Computed values

We ran a collision-limit estimate on CCSD(T)//PBE0-D3(BJ) on the gas-phase reaction GaFCl2 → GaCl2 + F (remark: not checked against measurements) and found that its log10 k∞ (s⁻¹), upper bound, 200 °C is -39.1, its log10 k∞ (s⁻¹), upper bound, 300 °C is -29.3 and its log10 k∞ (s⁻¹), upper bound, 400 °C is -22.4.
We ran a collision-limit estimate on ωB97M-V//PBE0-D3(BJ) on the gas-phase reaction Ag(hfac)(py) → Ag(hfac) + pyridine (hfac: hexafluoroacetylacetonato, py: pyridine) (remark: not checked against measurements) and found that its log10 k∞ (s⁻¹), upper bound, 200 °C is 6.1, its log10 k∞ (s⁻¹), upper bound, 300 °C is 8.3 and its log10 k∞ (s⁻¹), upper bound, 400 °C is 9.8.